First-principles data

rVV10 run on Al4 S1 Se2 Te1 (space group Pm) finished: m_e* = 0.40 m₀
rev-vdW-DF2 run on Ba1 Cl2 I2 Sr1 (space group R3m) finished: m_e* = 0.31 m₀
DFT-r2SCAN run on As2 S5 (space group Fdd2) finished: m_e* = 0.84 m₀
PBEsol+D3(BJ) run on Cs3H2F (space group Immm) (remark: doubtful) finished: m_e* = 0.62 m₀
DFT-PBEsol run on C3 In1 N1 Si3 (space group Pm) finished: m_e* = 0.43 m₀
DFT-r2SCAN run on MgAgInTe3 (space group Cm) finished: m_e* = 0.13 m₀
TASK run on Pb2 Se4 Sr1 Tl2 (space group C2/m) finished: m_e* = 0.40 m₀
DFT (LDA) run on W2Mo2Te3S3Se2 (space group Pm) finished: m_e* = 0.65 m₀
r2SCAN+D3(BJ)-ATM run on Cs3 H4 K1 Pt2 (space group P-4m2) finished: m_e* = 0.74 m₀
vdW-DF-C09 run on Bi1 Br2 I4 Na2 Tl1 (space group P1) (remark: doubtful) finished: m_e* = 0.81 m₀
DFT (LDA) run on Cd1 P1 Rb1 (space group P4/nmm) finished: m_e* = 0.10 m₀
DFT-PBEsol run on Br1 Cd1 Cl5 Ir1 Rb1 (space group P1) finished: m_e* = 2.25 m₀
SCAN+rVV10 run on CsSnCl3 (space group I4/mcm) finished: m_e* = 0.20 m₀
DFT-PBEsol run on BaInSnH (space group P3m1) finished: m_e* = 0.04 m₀
DFT-PBEsol run on Na5CuSb2 (space group R-3m) finished: m_e* = 0.41 m₀
rMS-RPBEl run on Cd3 S2 Te2 Zn1 (space group R3m) finished: m_e* = 0.11 m₀